DFT results

Q: What does AM05 give for hafnium zirconium sulfide (Hf5ZrS3) (R3)?
A: The density of states within about 0.4 eV of the Fermi level is 0.339 states/eV per atom.

Task: estimate the DFT (PBEsol) result for the (100) surface plane of magnesium nickel oxide (Mg4NiO5) (C2/m) (8.6 Å thick film).
Answer: largest spin moment on one atom 1.524 μB

Task: estimate the DFT (PBEsol) result for the (110) surface plane of Sc2PdCuAl4 intermetallic (Amm2) (8.8 Å thick film).
Answer: work function 4.35 eV

Q: What does r2SCAN meta-GGA give for a Ga dopant on an Au site (site 1 of 3) in Ca3Au4 intermetallic (R-3) (substituted fraction x = 1/16)?
A: The lattice constant a is 13.85 Å, the lattice constant c is 5.880 Å, the mean distance from the doped site to its 8 nearest neighbours is 2.965 Å and the change in volume per atom is 0.243 %.

Task: estimate the DFT (PBEsol) result for the (001) surface of HoAu2 (I4/mmm) (4.5 Å film) (remark: doubtful).
Answer: density of states within about 0.2 eV of the Fermi level 1.349 states/eV per atom

Q: What does r2SCAN meta-GGA give for a neutral In antisite on the P site (next to 4 In) in AlAs5In6P2 (Cm) (supercell of 42 atoms)?
A: The mean outward shift of the defect site's first shell of neighbours is 0.172 Å and the largest shift of a host atom is 0.228 Å.

Q: What does HSE06 hybrid DFT give for a neutral vacancy on the Si sublattice (site 8 of 11) in GeSi15 (Pmm2) (32-atom simulation cell, Si-rich chemical potentials) (remark: doubtful: it includes the strain energy of another functional's geometry)?
A: The formation energy is 4.30 eV.

Task: estimate the HSE06 hybrid DFT result for Zr4AgZn intermetallic (P4/mmm).
Answer: density of states within about 0.2 eV of the Fermi level 0.573 states/eV per atom

Q: What does DFT (PBEsol) give for a neutral Pt antisite on the P site in potassium platinum phosphide (K4PtP2) (R-3m) (supercell of 28 atoms)?
A: The density of states within about 0.4 eV of the Fermi level is 0.703 states/eV per atom.

Task: estimate the vdW-DF result for the (010) surface of Y2IrNi (P21/m) (8.1 Å film).
Answer: work function 2.76 eV

Task: estimate the SevenNet-0 (machine-learned potential) result for the (100) surface of Zr2PdSi2 (Immm) (3.8 Å film).
Answer: surface energy 2.00 J/m²

Q: What does PBEsol+DMFT give for the (010) surface plane of silver tin chromium selenide (AgSnCrSe3) (Cmcm) (14.4 Å thick film)?
A: The largest lasting moment of a d shell in the paramagnet is 3.255 μB and the largest instantaneous moment of a d shell is 3.470 μB.

Q: What does r2SCAN meta-GGA give for Zn substituting for Al (site 3 of 3) in Ca2Ag4Al5 (Fmmm) (1 in 15)?
A: The lattice constant a is 5.467 Å, the lattice constant b is 9.411 Å, the lattice constant c is 17.26 Å, the mean distance from the doped site to its 6 nearest neighbours is 2.656 Å and the change in volume per atom is -0.355 %.

Q: What does HSE06 hybrid DFT give for a neutral Ga vacancy (next to 6 Ga, 4 Pt and 4 Ru) in Ru2PtGa3 (P4/mmm) (24-atom cell)?
A: The density of states within about 0.4 eV of the Fermi level is 0.438 states/eV per atom.

Q: What does DFT (PBEsol) give for the (100) surface plane of LaRhAgGa2 intermetallic (P4/nmm) (8.6 Å thick film)?
A: The density of states within about 0.2 eV of the Fermi level is 0.714 states/eV per atom.

Q: What does PET-OMat-S (machine-learned potential) give for La6IrSn2 intermetallic (P-62m)?
A: The lowest optical phonon at the zone centre (negative if imaginary) is 39.13 cm⁻¹.

Task: estimate the r²SCAN+SOC result for the (110) surface of PtSbAs (P21/c) (8.8 Å film).
Answer: density of states within about 0.2 eV of the Fermi level 0.335 states/eV per atom

Task: estimate the HSE12 result for Hf6MnZn5 (Immm).
Answer: density of states within about 0.4 eV of the Fermi level 0.293 states/eV per atom

Q: What does r2SCAN meta-GGA give for PtSSe (P-3m1) (remark: doubtful: the gap is so narrow that the bands may be crossed or inverted)?
A: The theoretical smallest direct gap is 0.635 eV.

Task: estimate the r2SCAN meta-GGA result for a neutral vacancy on the O sublattice (site 2 of 4) in strontium niobium oxide (SrNb7O9) (P4/mmm) (supercell of 34 atoms).
Answer: mean outward shift of the defect site's first shell of neighbours -0.064 Å and largest shift of a host atom 0.068 Å

Q: What does DFT-LDA give for ScNi5Ga7 intermetallic (Imm2) (remark: doubtful: it includes the strain energy of another functional's geometry)?
A: The formation energy is -0.50 eV per atom.

Task: estimate the optPBE-vdW result for Hf4S3Se4Te (P3m1).
Answer: formation energy -1.44 eV per atom

Task: estimate the r2SCAN meta-GGA result for a Cu dopant on an Ag site in Ag4Zn intermetallic (C2/m) (substituted fraction x = 1/24).
Answer: lattice constant a 8.998 Å, lattice constant b 4.061 Å, lattice constant c 6.383 Å, mean distance from the doped site to its 12 nearest neighbours 2.804 Å and change in volume per atom -1.137 %

Task: estimate the HSE06+D3(BJ) result for a sheet of HfSe4Te (P2/m) (2 layers thick).
Answer: electron affinity 4.47 eV

Task: estimate the DFT (PBEsol) result for magnesium rhodium germanide (MgRh4Ge6) (I-42m).
Answer: volume 16.9 Å³ per atom

Task: estimate the PET-OMAD-S (machine-learned potential) result for CIn5N2P2 (C2/m) (remark: doubtful: the cell and its end members may not have kept one structure).
Answer: energy of mixing from In5CN4 and In5CP4 in the I4/m structure 118.1 meV/atom

Q: What does GAM give for a N dopant on an O site (site 1 of 3) in CrFO4Y (C2/m) (substituted fraction x = 1/16) (remark: doubtful: it includes the strain energy of another functional's geometry)?
A: The substitution energy is 4.40 eV.

Q: What does PET-MAD-S 1.6 (machine-learned potential) give for the (10-11) surface plane of WPd4 intermetallic (R-3m) (4.8 Å thick film)?
A: The surface energy is 1.92 J/m².

Task: estimate the r2SCAN meta-GGA result for a H dopant on a N site (site 3 of 3) in C4Hf6N3Ti (R3m) (substituted fraction x = 1/12).
Answer: density of states within about 0.4 eV of the Fermi level 0.226 states/eV per atom

Task: estimate the r2SCAN meta-GGA result for a neutral vacancy on the Pd sublattice (site 7 of 7) in Pt3Pd13 intermetallic (Amm2) (supercell of 32 atoms).
Answer: mean outward shift of the defect site's first shell of neighbours -0.058 Å and largest shift of a host atom 0.074 Å

Task: estimate the r2SCAN meta-GGA result for the (11-20) surface plane of magnesium nickel silicide (Mg2NiSi) (P63/mmc) (8.2 Å thick film).
Answer: surface energy 1.14 J/m²

Q: What does vdW-DF3-opt2 give for a (10-10) film of La6In2Sb (about 8 Å thick (on the ordered crystal's own axes))?
A: The density of states within about 0.2 eV of the Fermi level is 1.681 states/eV per atom.